Computed values

ZnRhGe (space group #129)
functional: r2SCAN
energy width ΔE of the hyperbolic window: 0.00 eV
mean imaginary dielectric constant ε₂ due to interband transitions at wavelengths of 800 to 2500 nm: 24